Simulation summary

a single Cl adatom on bare InAs(110)
functional: r2SCAN+rVV10
distance to the nearest In atom (at the easiest hop's saddle): 2.71 Å
height above the clean surface's outermost atom (at the easiest hop's saddle): 0.91 Å
Bader charge (at the easiest hop's saddle): -0.67 e
magnitude of its Hirshfeld spin moment (at the easiest hop's saddle): 0.03 μB